With GGA-PBEsol, we obtain for CdScAsSe (R3m) an atomic volume of 27.8 Å^3/atom. With r2SCAN meta-GGA, we obtain for orthorhombic LaMn$_{2}$P$_{4}$Ru$_{2}$Y (C222, #21) an atomic volume of 15.8 Å^3/atom. Calculations on rhombohedral AgBa$_{2}$Cu (R3m, #160) with DFT-LDA yield an atomic volume of 33.6 Å^3/atom. With GGA-PBEsol, we obtain for tetragonal ordered ZrIn$_{0.5}$Al$_{0.5}$ (P4/mmm, #123) ((100) biaxial strain, ε = -0.5%) an atomic volume of 19.9 Å^3/atom.